Calculated properties

antipolar Pbca-Hf$_{0.5}$Zr$_{0.5}$O$_2$ with 12.5% of the host cations replaced by scandium and 6.25% by tungsten (stress-free, one quasi-random Hf13Zr13Sc4W2O64 cell) was studied in r2SCAN+rVV10, where its volume per cation site equals 32.94 Å³.
Substitutional vanadium on the indium site in bixbyite indium(III) oxide (charge +1, spin 1/2, on the In site with 6 O at a mean 2.19 Å, about C2 symmetry, nucleus: O with 1 V at 1.88 Å and 3 In at 2.26 to 2.38 Å, 1.88 Å from the atom with the most spin, mean of 2 alike) was studied in r2SCAN on HSE06 geometries (remark: in a test radical the isotropic part was over 25% off the all-electron value), where its isotropic ¹⁷O hyperfine coupling a equals 6.19 MHz and its axial ¹⁷O hyperfine coupling b (A∥ = a + 2b) equals -2.62 MHz.
Within ωB97M-V//r2SCAN+rVV10, the reaction YI* + F* + HI(g) → YI2* + HF(g) at a top Y atom (originally bonded to 3 O and 3 F) on bixbyite-structure Y$_2$O$_3$(111) fluorinated to 3.1 F per nm² (1.94 nm² cell) (remark: not checked against measurements; a state may be metastable) is found to have a reaction energy of the ligand's uptake of 0.23 eV.
single layer Sn$_2$STe of SnS type (upper: Sn and S, lower: Sn and Te) (in a form with the polar displacement along the diagonal, on its own relaxed lattice) was studied in r2SCAN (remark: not checked against measurements; the gap closes away from the polar form, so it's sensitive to the k-mesh), where its energy relative to the polar form equals 64.02 meV per 4-atom cell.
The band of the O-H stretch of hydrogen-bonded OH bonded to two Hf (2 modes per cell) at the reacting site before the step O-H* + SiH3(NSi2H6) → O-SiH3* + disilazane on hydroxylated m-HfO$_2$($\bar{1}$11) (2.3 terminal OH and 2.3 μ-OH per nm²) (1.3 nm² cell) was studied in PBEsol, where its mean length of the stretching bonds equals 1.030 Å.
Within r2SCAN, a Ga atom (with a share of the trapped electrons; neighbours O at 1.90, 1.90 and 1.91 Å; nearest metal Ga at 2.41 Å; 1.65 Å from the defect) at an O vacancy holding one H (charge -1; as H on metal; the missing O was bonded to 3 Ga; nearest metals Ga at 1.7 Å, Ga at 1.7 Å, Ga at 2.0 Å, Ga at 3.3 Å and Ga at 3.3 Å) in Ga$_2$O$_3$ with an amorphous structure (remark: a learned potential made the glass; metals trap two of the electrons) is found to have a gain of s electrons in the atom's sphere (relative to the same atom without the defect) of 0.15.
the gas-phase dissociative electron attachment e⁻ + CoCp(NH3) → Co(NH3) + Cp⁻ was studied in CCSD(T)//ωB97X-D3(BJ) (remark: not checked against measurements; some of this molecule's thresholds have a large triples correction; a ground state's spin is unsure), where its thermochemical threshold energy at 0 K equals 2.14 eV.
GaN:Ca,Ge (12.5 and 12.5 cat%, respectively), layered hexagonal structure with the layers fixed flat (stress-free, one quasi-random Ga36Ca6Ge6N48 cell) was studied in LDA (remark: not checked against measurements), where its lattice constant a equals 3.375 Å and its lattice constant c equals 4.581 Å.
Ga on Zn's site in MgZn7Se8 in F-43m (an ordered alloy, on the 24g site with 4 Se neighbours at a mean 2.46 Å, with the pure elements as reservoirs) was studied in r2SCAN with HSE06 band edges (remark: not checked against measurements), where its formation energy with Fermi level in mid gap equals 0.36 eV and its most stable charge with Fermi level in mid gap equals 1 e.
Ga dissolved in niobium disilicide in P6$_2$22 (rich limits set by the pure elements or spontaneous vacancies, ignoring other compounds) was studied in optB86b-vdW on r2SCAN geometries (remark: not checked against measurements), where its equilibrium activation energy of diffusion as an interstitial, from its most stable site (Nb-rich) equals 4.48 eV and its equilibrium activation energy of diffusion as an interstitial, from its most stable site (Si-rich) equals 3.68 eV.
WO2Cl2 adsorbed on Si-terminated tetragonal WSi2(112) precovered with 8.0 Cl per nm² (1.24 nm² cell) was studied in rev-vdW-DF2 (remark: the surface itself rearranges; the layer rearranges into a higher form than its reference, and a lower one may exist; an adsorbed state may be short-lived; the layer has a lower arrangement that the search missed; may include a further rebuilding of the surface), where its longest W-O bond length within the adsorbate equals 2.13 Å.
the reaction Ru(tmm)(CO)3* → Ru(tmm)(CO)2* + CO* on Al-terminated RuAl(100) precovered with 1.9 tmm per nm² (1.61 nm² cell, tmm: trimethylenemethane) was studied in harmonic transition-state theory on rev-vdW-DF2 (remark: this method missed its lab check on clean surfaces' barriers; may be too fast, as any rise to the separated fragments isn't counted), where its log10 of the forward rate constant in s⁻¹ (200 °C) equals 10.0, its log10 of the forward rate constant in s⁻¹ (300 °C) equals 10.5, its log10 of the forward rate constant in s⁻¹ (400 °C) equals 10.8 and its log10 of the reaction probability per collision from the gas (300 °C, if the layer doesn't block it) equals 0.0.
the gas-phase ligand-exchange reaction MoH$_2$Cl$_2$ + SiH$_4$ → MoH$_3$Cl + SiH$_3$Cl was studied in ωB97X-D3(BJ), where its reaction entropy at 298 K and 1 bar equals 5.9 J/(mol K) and its zero-point contribution to the reaction enthalpy equals 0.1 kJ/mol.
a V_O filled by one H in amorphous In-Ta-O, In:Ta = 5:1 (6 sampled sites that can trap electrons, Fermi level at the conduction band minimum) was studied in HSE06 (remark: a learned potential made the glass; not checked against measurements; single trapped electrons weren't searched, and may be lower in hybrids), where its share of sites whose stable charge is +1 equals 100 %.
Within r2SCAN, substitutional chlorine on the carbon site paired with substitutional aluminum on the silicon site (Cl$_{\mathrm{C}}$–Al$_{\mathrm{Si}}$) in 4H-silicon carbide (4H polytype, charge -2, on the C site with 4 Si at 1.88 to 1.90 Å and the Si site with 4 C at 1.88 to 1.89 Å) (remark: such values missed their lab check) is found to have an initial-state C 1s binding-energy shift from the perfect crystal (mean over 2 atoms 2.4 Å from the defect's centre, the lower in value of 2 sorts there) of -1.05 eV, an initial-state C 1s binding-energy shift from the perfect crystal (one atom 2.4 Å from the defect's centre, the higher in value of 2 sorts there) of -0.99 eV, an initial-state C 1s binding-energy shift from the perfect crystal (one atom 3.8 Å from the defect's centre, the lower in value of 2 sorts there) of -0.68 eV, an initial-state C 1s binding-energy shift from the perfect crystal (one atom 3.8 Å from the defect's centre, the higher in value of 2 sorts there) of -0.61 eV, an initial-state C 1s binding-energy shift from the perfect crystal (one atom 4.0 Å from the defect's centre, the lower in value of 2 sorts there) of -0.59 eV and an initial-state C 1s binding-energy shift from the perfect crystal (one atom 4.0 Å from the defect's centre, the higher in value of 2 sorts there) of -0.21 eV.
Within HSE06 on r2SCAN+rVV10 geometries, antipolar o-ZrO$_2$ (Pbca) with 3.12% anion-site C doping compensated by V_O on 3.12% of O sites (stress-free, Zr32C2O60 cell) (remark: not checked against measurements) is found to have an energy relative to the polar Pca21 phase of -1.7 meV per formula unit.